Calculated properties

| Crystal | Symmetry | Case | Theory | Remark | Highest stable charge [e] | Lowest stable charge [e] |
|---|---|---|---|---|---|---|
| GeSi₃ | P4̄m2 | Al-on-Si substitution (AlSi), ordered alloy, Wyckoff position 2g with 2 Si and 2 Ge neighbors at an average distance of 2.38 Å | DD-RSH-CAM | this method missed its lab check | 0.00 | -1 |
| hexagonal lanthanum sesquioxide | - | W at an interstitial site (Wᵢ) | HSE06 | a lower state may be missing; a further charge may be stable; this method missed its lab check | 6 | 0.00 |
| F_S point defect in suspended monolayer 2H-MoS₂ | - | - | HSE06 | - | 1 | 0.00 |
| anatase TiO2 | I41/amd | interstitial Zn | HSE06 | a lower state may be missing; a further charge may be stable; this method missed its lab check | 2 | 0.00 |